zinc-blende CdTe (F-43m), +2% biaxial strain in the (111) plane, other dimensions held
functional: bond-order (force field)
energy relative to the unstrained cell: 7.137 meV/atom
mean in-plane stress, positive in tension: 1.611 GPa

TiNI (titanium nitride iodide), ultrathin sheet, uniaxial strain ε<sub>xx</sub> = +1%, x ∥ shortest lattice vector
functional: PBEsol
energy relative to the unstrained cell: 0.799 meV/atom
uniaxial stress, positive in tension: 1.367 N/m